pristine monoclinic HfO2(001), O atom (in C2H5O; bonded to C, and to 2 Hf of the surface) of reacted Si(OEt)4 (split into C6H15O3Si (on Hf and O) and C2H5O (on Hf)), surface coverage 0.95 nm⁻² by r2SCAN ΔSCF on r2SCAN+rVV10 geometries (remark: its lab check passed, but had no case like this; the surface is metastable, as it has a lower form; other products may be lower) → core-level O 1s binding energy (from the vacuum level of the adsorbate-free surface, calibrated to one measured line) 537.09 eV, core-level O 1s binding-energy shift (relative to the substrate's own line) 1.04 eV, initial-state part of the O 1s shift (relative to the substrate's own line) 0.48 eV, final-state (screening) part of the O 1s shift (relative to the substrate's own line) 0.56 eV